Ga5AlN5P in Cm, -0.5% uniaxial strain along [010]
functional: r2SCAN+rVV10
remark: doubtful: the gap is so narrow that the bands may be crossed or inverted
calculated electronic band gap: 0.12 eV

V₄BiLiO₁₂ in P1̄
functional: LDA+U
calculated electronic band gap: 1.55 eV

Sc₄Te₂Se in R3̄m
functional: DFT-LDA
calculated electronic band gap: 0.00 eV

ordered Mg₀.₂Hg₀.₄Zn₀.₄S in Imm2
functional: HSE06@PBE
calculated electronic band gap: 2.02 eV

anhydrous lithium hydroxide in P4/nmm, uniaxial [100] strain of -0.75%
functional: DFT-LDA
calculated electronic band gap: 4.15 eV

rutile-type zinc(II) fluoride
functional: HSE06 hybrid DFT
calculated electronic band gap: 5.90 eV
experimental value: band gap = 7.0 eV

ordered Zn₀.₅Hg₀.₅Se₀.₅Te₀.₅ in Pmm2, (001) biaxial strain, ε = +4.5%
functional: DFT-LDA
calculated electronic band gap: 0.00 eV

ferroelectric lithium metaniobate in R3c
functional: HSEsol
calculated electronic band gap: 4.86 eV
experimental value: band gap = 4.0 eV (approximate)

lithium hexafluoroplatinate(IV) in P4₂/mnm
functional: DFT (PBEsol)
calculated electronic band gap: 2.43 eV

MoNbHf₂N₄ in P3m1, (0001) biaxial strain, ε = +0.8%
functional: DFT (PBE)
calculated electronic band gap: 0.00 eV

caesium fluoride in F4̄3m
functional: B3PW91
calculated electronic band gap: 7.05 eV
experimental value: CsF (rock salt, Fm-3m): band gap = 9.8 eV (mostly low-temperature values)

YTlTe₂ in I4/mcm
functional: HSE06@PBE
calculated electronic band gap: 1.75 eV